DFT results

Mg2CdTe3 in P42/mnm / r2SCAN+rVV10 / volume: 35.3 Å³ per atom
NiFe3Si4 in R3 / PBEsol / volume: 10.8 Å³ per atom
sodium bismuth sulfide in C2/m / r2SCAN+rVV10 / volume: 23.2 Å³ per atom
Sc7Hg4B12 in R-3m / r2SCAN / volume: 12.7 Å³ per atom
NbZrBaKO6 in F-43m / r2SCAN / volume: 13.9 Å³ per atom
Pd3La2Ge5 in Ibam / r2SCAN / volume: 19.6 Å³ per atom
CsBa4O4 in I4/m / r2SCAN / volume: 25.5 Å³ per atom
GaIr5Ta4 in C2/m / r2SCAN / volume: 15.5 Å³ per atom
Ag3Bi4AuCr16O56 in I4 / r2SCAN / volume: 14.6 Å³ per atom
InNaTe in Cmcm / r2SCAN / volume: 32.0 Å³ per atom
Nb2SnS4 in R-3m / r2SCAN+rVV10 / volume: 20.1 Å³ per atom
CsMo35Sb14P28 in P-6 / r2SCAN+rVV10 / volume: 19.1 Å³ per atom